Simulation summary

formula	symmetry	system	functional	remark	computed Eg [eV]
C4N5O3	P-1, no. 2	4.5 GPa	PBEsol+D3	-	0.00
NbZr3Se5Te3	P3m1, no. 156	keeping the NbMo3Se5Te3 lattice	GGA-PBEsol	-	0.00
3R-molybdenum disulphide	-	shear strain of +6.75% between the [11-20] and [0001] directions	GFN1-xTB (tight binding)	doubtful: it relaxed to a cell whose proportions differ from the given one's by over 8%	1.02
V2WRe2	R-3m	-	HSE	-	0.00